DFT results

| Formula | Symmetry | System | Theory | Remark | Result |
|---|---|---|---|---|---|
| orthorhombic Al$_2$Ga$_3$P$_5$ | Imm2 | (100) surface plane, 5.8 Å thick film | r²SCAN | - | electron affinity (EA) 5.01 eV |
| tetragonal Cu$_3$Ag$_2$ | P4/nmm | - | EAM (force field) | doubtful: it relaxed to a cell whose proportions differ from the given one's by over 8% | single-crystal elastic constant C44 60.59 GPa; Poisson's ratio (Voigt–Reuss–Hill average) 0.379; aggregate compressional wave velocity V$_P$ 4.159 km s⁻¹; polycrystalline shear wave velocity 1.833 km s⁻¹; Debye temperature from elastic constants 256.2 K |
| LaCrAs2 | R-3m | (11-20) surface, 6.0 Å film | r²SCAN | - | surface energy 1.13 J/m2 |
| stannite CdAg$_2$GeSe$_4$ | - | - | PET-OMAD-S (machine-learned potential) | - | frequency of the lowest Γ-point optical mode (negative values denote imaginary frequencies) 27.83 cm-1 |
| tetragonal PtV$_7$ | I4/mmm | (100) surface plane, 10.5 Å thick film | r2SCAN+SOC | doubtful: it includes the strain energy of another functional's geometry | surface energy 2.82 J/m2 |
| orthorhombic PtYbGe | Pnma | (010) surface plane, 8.7 Å thick film | GGA-PBEsol | - | work function φ 3.96 eV |
| orthorhombic Co$_2$RhHf$_3$ | Cmmm | (010) surface plane, 13.4 Å thick film | SG4 | - | surface energy 1.99 J/m2 |
| hexagonal Ag$_5$Se | P-62m | (10-10) surface plane, 8.7 Å thick film | LDA | doubtful | work function φ 4.67 eV |
| Hf6GeAs2 | P31m | Zr substituting for Hf (12-fold site), 1 in 18 | r²SCAN | - | density of states within about 0.4 eV of the Fermi energy 0.404 states/eV per atom |
| tetragonal HfSc$_2$P$_2$ | P4/mbm | Se dopant on a P site, 1 of 16 replaced | HSE06 | - | density of states within about 0.4 eV of the Fermi energy 0.541 states/eV per atom |
| monoclinic SnMnS$_4$ | P2/m | - | LDA | without LO-TO splitting | ω$_{max}$(Γ) 347 cm-1 |
| rhombohedral ZnSc$_3$N | R-3c | - | r²SCAN | - | formation energy from the elements -1.13 eV/atom |